Computed values

Compound & Space group & Functional & Result \\
\hline
cubic BaSrIn2 & Fm-3m & r2SCAN & color coordinate L* 83; redness (a*) -3; yellowness (b*) -2; chroma (C*ab) 4 \\
monoclinic K2Th2SnTe6 & C2/m & r²SCAN+rVV10 & mean atomic volume 39.9 Å³ per atom \\